- NbW$_{2}$Mo (Pmmm), +3.38% shear strain between [100] and [001]: PET-OMat-S (machine-learned potential) E(ε) − E(0) 4.827 meV/atom, stress in shear 2.836 GPa
- WAl$_{5}$ (P6$_{3}$22), +1.6% uniaxial strain along [0001], other dimensions held: EAM (force field) E(ε) − E(0) 1.477 meV/atom, uniaxial stress (+ tensile, − compressive) 1.704 GPa
- GaAl2As3 (I-4m2), -2% biaxial strain in the (001) plane: GFN1-xTB (tight binding) E(ε) − E(0) 4.724 meV/atom, average in-plane stress (tensile positive) -1.738 GPa
- LuScSi$_{2}$O$_{7}$ (C2), +3% biaxial strain in the (001) plane: MACE-MPA-0 (machine-learned potential) E(ε) − E(0) 15.26 meV/atom, average in-plane stress (tensile positive) 6.488 GPa
- Au3InBi (P2/m), -3% biaxial strain in the (001) plane, other dimensions held: SevenNet-l3i5 (machine-learned potential) E(ε) − E(0) 20.67 meV/atom, average in-plane stress (tensile positive) -5.154 GPa
- GeSi$_{3}$ (P2/m), +1.6% biaxial strain in the (001) plane: PBEsol E(ε) − E(0) 6.202 meV/atom, average in-plane stress (tensile positive) 2.993 GPa
- wurtzite AlN (P6$_{3}$mc), +1% biaxial strain in the (0001) plane: MACE-MPA-0 (machine-learned potential) E(ε) − E(0) 2.787 meV/atom, average in-plane stress (tensile positive) 4.100 GPa
- PbZnSnSe$_{4}$ (I$\bar{4}$), +1% uniaxial strain along [001]: PET-OMAD-S (machine-learned potential) E(ε) − E(0) 0.196 meV/atom, uniaxial stress (+ tensile, − compressive) 0.220 GPa